{"compound": "trigonal MgCd2ZnO4", "space_group": "P3m1, #156", "system": "biaxially strained by +2.4% in the (10-10) plane", "method": "GGA-PBE", "total energy per atom referenced to zero strain [meV atom⁻¹]": 7.170, "mean in-plane stress (negative in compression) [GPa]": 3.269}
{"compound": "zinc blende HgTe", "system": "[001] axis strained uniaxially by +1.6%", "method": "Stillinger-Weber (force field)", "total energy per atom referenced to zero strain [meV atom⁻¹]": 0.803, "axial stress under uniaxial loading (tensile positive) [GPa]": 0.482}
{"compound": "CuPt-ordered GaAlAs2", "space_group": "R3m, #160", "system": "biaxially strained by +2% in the (0001) plane, cell otherwise fixed", "method": "GFN1-xTB (tight binding)", "total energy per atom referenced to zero strain [meV atom⁻¹]": 7.758, "mean in-plane stress (negative in compression) [GPa]": 2.579}
{"compound": "tetragonal AlBN2", "space_group": "P-4m2, #115", "system": "biaxially strained by -2% in the (100) plane", "method": "PET-OMAD-S+D3(BJ) (machine-learned potential)", "total energy per atom referenced to zero strain [meV atom⁻¹]": 13.23, "mean in-plane stress (negative in compression) [GPa]": -13.75}
{"compound": "YSeH", "space_group": "P-6m2", "system": "-1.2% uniaxial strain along [11-20]", "method": "GGA-PBEsol", "total energy per atom referenced to zero strain [meV atom⁻¹]": 1.389, "axial stress under uniaxial loading (tensile positive) [GPa]": -2.054}
{"compound": "orthorhombic SiGe", "space_group": "Pmna, #53", "system": "+1.5% shear, axes [100] and [010]", "method": "GFN1-xTB (tight binding)", "total energy per atom referenced to zero strain [meV atom⁻¹]": 0.498, "σ_shear [GPa]": 0.458}
{"compound": "orthorhombic FeNi3B2", "space_group": "Fmm2, #42", "system": "[010] axis strained uniaxially by +1%", "method": "PET-OMat-S (machine-learned potential)", "remark": "not the ground state", "total energy per atom referenced to zero strain [meV atom⁻¹]": 0.829, "axial stress under uniaxial loading (tensile positive) [GPa]": 2.862}
{"compound": "trigonal CdHgSSe", "space_group": "P3m1, #156", "system": "biaxially strained by -3% in the (0001) plane", "method": "WC", "total energy per atom referenced to zero strain [meV atom⁻¹]": 14.53, "mean in-plane stress (negative in compression) [GPa]": -2.668}
{"compound": "tetragonal MnFeCo3Ni3", "space_group": "P-4m2, #115", "system": "biaxially strained by +3.6% in the (001) plane, cell otherwise fixed", "method": "MEAM (force field)", "total energy per atom referenced to zero strain [meV atom⁻¹]": 35.40, "mean in-plane stress (negative in compression) [GPa]": 12.75}
{"compound": "Ag5SnPbO6", "space_group": "P312", "system": "-2.25% uniaxial strain along [11-20], other dimensions held", "method": "MACE-MPA-0 (machine-learned potential)", "total energy per atom referenced to zero strain [meV atom⁻¹]": 3.086, "axial stress under uniaxial loading (tensile positive) [GPa]": -2.997}
{"compound": "rhombohedral InGa2Al2P5", "space_group": "R3m, #160", "system": "biaxially strained by -3% in the (11-20) plane", "method": "PET-MAD-S 1.6 (machine-learned potential)", "total energy per atom referenced to zero strain [meV atom⁻¹]": 20.02, "mean in-plane stress (negative in compression) [GPa]": -5.201}
{"compound": "orthorhombic PtAuSn8", "space_group": "C222, #21", "system": "biaxially strained by +2.4% in the (010) plane, cell otherwise fixed", "method": "GGA-PBE", "total energy per atom referenced to zero strain [meV atom⁻¹]": 10.27, "mean in-plane stress (negative in compression) [GPa]": 2.641}
{"compound": "orthorhombic TaW", "space_group": "Cmme, #67", "system": "biaxially strained by -1% in the (100) plane", "method": "PET-OMAD-S (machine-learned potential)", "total energy per atom referenced to zero strain [meV atom⁻¹]": 3.018, "mean in-plane stress (negative in compression) [GPa]": -2.925}
{"compound": "rhombohedral FeIr3Sn4", "space_group": "R3, #146", "system": "biaxially strained by +0.8% in the (0001) plane", "method": "MACE-MPA-0 (machine-learned potential)", "remark": "not the ground state", "total energy per atom referenced to zero strain [meV atom⁻¹]": 0.211, "mean in-plane stress (negative in compression) [GPa]": 0.237}
{"compound": "orthorhombic Ba2Sn3", "space_group": "Immm, #71", "system": "biaxially strained by +1.6% in the (010) plane, cell otherwise fixed", "method": "PET-OMat-S (machine-learned potential)", "total energy per atom referenced to zero strain [meV atom⁻¹]": 4.254, "mean in-plane stress (negative in compression) [GPa]": 1.111}
{"compound": "orthorhombic SnGeSe2", "space_group": "Pmn21, #31", "system": "biaxially strained by -2.25% in the (010) plane, cell otherwise fixed", "method": "LDA", "total energy per atom referenced to zero strain [meV atom⁻¹]": 9.070, "mean in-plane stress (negative in compression) [GPa]": -2.777}
{"compound": "tetragonal LiSbO2", "space_group": "P4mm, #99", "system": "[110] axis strained uniaxially by +0.8%", "method": "LDA", "total energy per atom referenced to zero strain [meV atom⁻¹]": 0.540, "axial stress under uniaxial loading (tensile positive) [GPa]": 1.447}
{"compound": "Bi4Te3Se3", "system": "sheet, +2.25% biaxial strain in its plane", "method": "MACE-MPA-0 (machine-learned potential)", "total energy per atom referenced to zero strain [meV atom⁻¹]": 6.840, "avg. in-plane σ2D (tension > 0) [N/m]": 1.437}
{"compound": "SnGeSi6", "space_group": "P-42m", "system": "+2.25% uniaxial strain along [110], other dimensions held", "method": "PW91", "total energy per atom referenced to zero strain [meV atom⁻¹]": 5.187, "axial stress under uniaxial loading (tensile positive) [GPa]": 3.226}
{"compound": "hexagonal Pd3Ni3GeSi2", "space_group": "P-6, #174", "system": "biaxially strained by +1% in the (0001) plane", "method": "SevenNet-l3i5 (machine-learned potential)", "total energy per atom referenced to zero strain [meV atom⁻¹]": 1.085, "mean in-plane stress (negative in compression) [GPa]": 1.302}
{"compound": "In2PAs", "space_group": "P-4m2", "system": "-3% biaxial strain in the (001) plane", "method": "PET-OMAD-S (machine-learned potential)", "total energy per atom referenced to zero strain [meV atom⁻¹]": 12.29, "mean in-plane stress (negative in compression) [GPa]": -2.481}
{"compound": "tetragonal SrBaHf2O6", "space_group": "P4/mmm, #123", "system": "[110] axis strained uniaxially by -0.5%", "method": "PET-OMAD-S (machine-learned potential)", "total energy per atom referenced to zero strain [meV atom⁻¹]": 0.253, "axial stress under uniaxial loading (tensile positive) [GPa]": -1.168}
{"compound": "corundum V2O3", "space_group": "R-3c, #167", "system": "[0001] axis strained uniaxially by +1.2%", "method": "MACE-MPA-0 (machine-learned potential)", "remark": "doubtful: it relaxed to a cell whose proportions differ from the given one's by over 8%", "total energy per atom referenced to zero strain [meV atom⁻¹]": 0.798, "axial stress under uniaxial loading (tensile positive) [GPa]": 2.025}
{"compound": "orthorhombic CoNiGeSi", "space_group": "Pmm2, #25", "system": "[100] axis strained uniaxially by -0.75%", "method": "SevenNet-l3i5 (machine-learned potential)", "total energy per atom referenced to zero strain [meV atom⁻¹]": 0.109, "axial stress under uniaxial loading (tensile positive) [GPa]": -0.406}
{"compound": "monoclinic Mo4SeTe7", "space_group": "Pm, #6", "system": "biaxially strained by -2.4% in the (001) plane, cell otherwise fixed", "method": "rev-vdW-DF2", "total energy per atom referenced to zero strain [meV atom⁻¹]": 15.62, "mean in-plane stress (negative in compression) [GPa]": -4.325}
{"compound": "monoclinic TaNbN2", "space_group": "C2/m, #12", "system": "+1.5% shear, axes [001] and [010]", "method": "PET-OMat-S (machine-learned potential)", "total energy per atom referenced to zero strain [meV atom⁻¹]": 1.056, "σ_shear [GPa]": 2.042}
{"compound": "rock salt SnP", "space_group": "Fm-3m, #225", "system": "[001] axis strained uniaxially by +1.5%", "method": "PET-MAD-S 1.6 (machine-learned potential)", "total energy per atom referenced to zero strain [meV atom⁻¹]": 1.791, "axial stress under uniaxial loading (tensile positive) [GPa]": 1.847}
{"compound": "orthorhombic AlPS4", "space_group": "I222, #23", "system": "biaxially strained by +2.4% in the (001) plane", "method": "r²SCAN+D3(BJ)", "total energy per atom referenced to zero strain [meV atom⁻¹]": 5.210, "mean in-plane stress (negative in compression) [GPa]": 1.470}
{"compound": "MgZn2O3", "space_group": "P3m1", "system": "+3% biaxial strain in the (0001) plane", "method": "rigid-ion Morse (force field)", "total energy per atom referenced to zero strain [meV atom⁻¹]": 7.497, "mean in-plane stress (negative in compression) [GPa]": 1.686}
{"compound": "WO3", "space_group": "Pm-3m", "system": "-3% uniaxial strain along [110]", "method": "MACE-MPA-0 (machine-learned potential)", "total energy per atom referenced to zero strain [meV atom⁻¹]": 8.230, "axial stress under uniaxial loading (tensile positive) [GPa]": -5.945}
{"compound": "B4 MgO", "system": "+1.5% shear, axes [11-20] and [1-100]", "method": "GGA-PBEsol", "total energy per atom referenced to zero strain [meV atom⁻¹]": 0.434, "σ_shear [GPa]": 0.678}
{"compound": "MoTe2", "system": "2D slab, uniaxial strain of +3% parallel to the shortest primitive vector", "method": "GGA-PBE", "total energy per atom referenced to zero strain [meV atom⁻¹]": 6.757, "uniaxial membrane stress (negative in compression) [N/m]": 1.921}